{"formula": "VInO4-III (110) surface", "case": "top layer O, then V and 2 O", "xc": "r²SCAN", "E − E_VBM of occupied surface states [eV]": 1.39, "lowest empty surface level below the bottom of the conduction band [eV]": 0.15, "isotropic part of the surface stress tensor (positive for tension) [N/m]": -0.4}
{"formula": "ScLiSiO4 (100) surface", "sg": "No. 62", "case": "top layer Sc, then 2 O", "xc": "r²SCAN", "E − E_VBM of occupied surface states [eV]": 0.84, "lowest empty surface level below the bottom of the conduction band [eV]": 1.61, "isotropic part of the surface stress tensor (positive for tension) [N/m]": -0.4}
{"formula": "YSr2SbO6 (010) surface", "sg": "No. 14", "case": "top layer O, then O and SrO", "xc": "r²SCAN", "E − E_VBM of occupied surface states [eV]": 0.74, "lowest empty surface level below the bottom of the conduction band [eV]": 1.22, "isotropic part of the surface stress tensor (positive for tension) [N/m]": 0.7}
{"formula": "CsSbF4 (010) surface", "sg": "No. 55", "case": "top layer 2 F, then a half layer of Sb and 2 F", "xc": "r²SCAN", "E − E_VBM of occupied surface states [eV]": 0.16, "isotropic part of the surface stress tensor (positive for tension) [N/m]": -0.1}
{"formula": "AlLuO3 (001) surface", "sg": "No. 62", "case": "top layer 2 O, then O", "xc": "r²SCAN", "E − E_VBM of occupied surface states [eV]": 0.50, "lowest empty surface level below the bottom of the conduction band [eV]": 2.21, "isotropic part of the surface stress tensor (positive for tension) [N/m]": 2.8}
{"formula": "huntite (CaMg3C4O12)", "case": "(01-12) surface plane, top layer a half layer of O, then MgC, a half layer of O and O", "xc": "r²SCAN", "E − E_VBM of occupied surface states [eV]": 0.39, "lowest empty surface level below the bottom of the conduction band [eV]": 0.19, "isotropic part of the surface stress tensor (positive for tension) [N/m]": 1.1}
{"formula": "Cs3Nb2Cl9", "sg": "P63/mmc", "case": "(10-11) surface, ending in Cl over Cs", "xc": "r²SCAN+rVV10", "E − E_VBM of occupied surface states [eV]": 0.28, "lowest empty surface level below the bottom of the conduction band [eV]": 0.23, "isotropic part of the surface stress tensor (positive for tension) [N/m]": 0.0}
{"formula": "PdCs2H4 (201) surface", "sg": "No. 136", "case": "top layer H, then a half layer of Cs, H and Pd", "xc": "r²SCAN+rVV10", "E − E_VBM of occupied surface states [eV]": 0.36, "isotropic part of the surface stress tensor (positive for tension) [N/m]": 0.2}
{"formula": "Sc3YO6 (201) surface", "sg": "No. 206", "case": "top layer O, then ScO, Sc and 4 O", "xc": "r²SCAN", "E − E_VBM of occupied surface states [eV]": 0.35, "lowest empty surface level below the bottom of the conduction band [eV]": 0.54, "isotropic part of the surface stress tensor (positive for tension) [N/m]": -0.6}
{"formula": "Nd(ClO4)3", "sg": "P63/m", "case": "(11-20) surface, ending in O over 2 O, half a plane of Cl2O2, 2 O, Cl, 2 O and Cl", "xc": "r²SCAN", "remark": "4f levels left out", "E − E_VBM of occupied surface states [eV]": 0.44, "lowest empty surface level below the bottom of the conduction band [eV]": 0.26, "isotropic part of the surface stress tensor (positive for tension) [N/m]": 0.6}
{"formula": "BaSb2B4O12 (10-1) surface", "sg": "No. 15", "case": "top layer a half layer of O, then a half layer of O, B, a half layer of O, O, O, a half layer of O and B", "xc": "r²SCAN", "E − E_VBM of occupied surface states [eV]": 1.09, "lowest empty surface level below the bottom of the conduction band [eV]": 0.30, "isotropic part of the surface stress tensor (positive for tension) [N/m]": 2.5}
{"formula": "Ba2AlSbO6", "sg": "Fm-3m", "case": "(100) surface, ending in half a plane of Ba2O2 over AlSbO4", "xc": "r²SCAN", "E − E_VBM of occupied surface states [eV]": 0.68, "isotropic part of the surface stress tensor (positive for tension) [N/m]": 3.5}
{"formula": "ScFe2F9 (01-11) surface", "sg": "No. 164", "case": "top layer a half layer of F, then Fe2ScF6", "xc": "r²SCAN+U", "E − E_VBM of occupied surface states [eV]": 1.53, "lowest empty surface level below the bottom of the conduction band [eV]": 0.50, "isotropic part of the surface stress tensor (positive for tension) [N/m]": 0.7}
{"formula": "GaBi3S6 (110) surface", "sg": "No. 36", "case": "top layer S, then Bi", "xc": "r²SCAN+rVV10", "E − E_VBM of occupied surface states [eV]": 0.20, "isotropic part of the surface stress tensor (positive for tension) [N/m]": 0.9}
{"formula": "kutnahorite (CaMnC2O6)", "case": "(10-14) surface plane, top layer O, then O and CaMnC2O2", "xc": "r²SCAN+U", "E − E_VBM of occupied surface states [eV]": 0.19, "isotropic part of the surface stress tensor (positive for tension) [N/m]": 1.2}
{"formula": "Ca3Ir(CN)3", "sg": "P63/m", "case": "(0001) surface, ending in Ca3Ir(CN)3 over Ca3Ir(CN)3", "xc": "r²SCAN", "E − E_VBM of occupied surface states [eV]": 0.49, "isotropic part of the surface stress tensor (positive for tension) [N/m]": 0.9}
{"formula": "Pb3O3H2I2 (100) surface", "sg": "No. 12", "case": "top layer I, then Pb", "xc": "r²SCAN", "E − E_VBM of occupied surface states [eV]": 0.15, "isotropic part of the surface stress tensor (positive for tension) [N/m]": 0.4}
{"formula": "ZnP4O11 (01-1) surface", "sg": "No. 2", "case": "top layer O (out of 3 O), then 2 O (out of 3 O) and O", "xc": "r²SCAN", "E − E_VBM of occupied surface states [eV]": 0.92, "lowest empty surface level below the bottom of the conduction band [eV]": 1.46, "isotropic part of the surface stress tensor (positive for tension) [N/m]": 0.3}
{"formula": "T′-phase CuNd2O4 (103) surface", "case": "top layer a half layer of O, then O and Nd", "xc": "r²SCAN", "remark": "4f levels left out", "E − E_VBM of occupied surface states [eV]": 0.18, "isotropic part of the surface stress tensor (positive for tension) [N/m]": 1.0}
{"formula": "BaBiO4B (100) surface", "sg": "No. 62", "case": "top layer BiO3B, then O", "xc": "r²SCAN", "E − E_VBM of occupied surface states [eV]": 0.59, "isotropic part of the surface stress tensor (positive for tension) [N/m]": 0.1}
{"formula": "Fe2O3H3Cl (110) surface", "sg": "No. 12", "case": "top layer a half layer of Fe, then H", "xc": "r²SCAN+U", "E − E_VBM of occupied surface states [eV]": 0.49, "lowest empty surface level below the bottom of the conduction band [eV]": 0.94, "isotropic part of the surface stress tensor (positive for tension) [N/m]": 0.0}
{"formula": "HfSe2S", "sg": "P21/m", "case": "(10-1) surface, ending in S over 2 Se", "xc": "r²SCAN+rVV10", "E − E_VBM of occupied surface states [eV]": 0.19, "isotropic part of the surface stress tensor (positive for tension) [N/m]": 0.0}
{"formula": "NbLuO4 (11-1) surface", "sg": "No. 13", "case": "top layer O, then 2 O", "xc": "r²SCAN", "E − E_VBM of occupied surface states [eV]": 0.18, "isotropic part of the surface stress tensor (positive for tension) [N/m]": 2.6}
{"formula": "AlWO4", "sg": "Cmmm", "case": "(010) surface, ending in O over AlWO2", "xc": "r²SCAN+U", "E − E_VBM of occupied surface states [eV]": 0.99, "isotropic part of the surface stress tensor (positive for tension) [N/m]": 0.4}
{"formula": "RhScO3 (10-1) surface", "sg": "No. 14", "case": "top layer a half layer of O, then Sc", "xc": "r²SCAN", "E − E_VBM of occupied surface states [eV]": 0.35, "lowest empty surface level below the bottom of the conduction band [eV]": 0.93, "isotropic part of the surface stress tensor (positive for tension) [N/m]": 0.5}
{"formula": "Ba2Mg2P3", "sg": "C2/m", "case": "(100) surface, ending in Ba over P", "xc": "r²SCAN+rVV10", "E − E_VBM of occupied surface states [eV]": 0.20, "lowest empty surface level below the bottom of the conduction band [eV]": 0.24, "isotropic part of the surface stress tensor (positive for tension) [N/m]": 0.6}
{"formula": "WSr2O5 (100) surface", "sg": "No. 62", "case": "top layer 2 O, then Sr (out of SrW), O, W (out of SrW) and O", "xc": "r²SCAN", "E − E_VBM of occupied surface states [eV]": 0.14, "isotropic part of the surface stress tensor (positive for tension) [N/m]": 0.2}
{"formula": "defect chalcopyrite Ga2ZnSe4 (100) surface", "case": "top layer a half layer of Se, then ZnGa2", "xc": "r²SCAN", "E − E_VBM of occupied surface states [eV]": 0.65, "isotropic part of the surface stress tensor (positive for tension) [N/m]": 0.0}
{"formula": "BeLi2F4 (10-11) surface", "sg": "No. 148", "case": "top layer Be, then Li", "xc": "r²SCAN", "E − E_VBM of occupied surface states [eV]": 0.80, "isotropic part of the surface stress tensor (positive for tension) [N/m]": -0.2}
{"formula": "K2NaGaP2", "sg": "Ibam", "case": "(101) surface, ending in P over K2NaGa", "xc": "r²SCAN+rVV10", "E − E_VBM of occupied surface states [eV]": 0.16, "lowest empty surface level below the bottom of the conduction band [eV]": 0.16, "isotropic part of the surface stress tensor (positive for tension) [N/m]": 0.2}
{"formula": "CrY2O6 (20-1) surface", "sg": "No. 15", "case": "top layer 2 O, then O", "xc": "r²SCAN", "E − E_VBM of occupied surface states [eV]": 0.36, "isotropic part of the surface stress tensor (positive for tension) [N/m]": 2.6}
{"formula": "Co2B2O5 (10-2) surface", "sg": "No. 2", "case": "top layer O, then O and Co2B2O", "xc": "r²SCAN+U", "E − E_VBM of occupied surface states [eV]": 0.29, "isotropic part of the surface stress tensor (positive for tension) [N/m]": 1.1}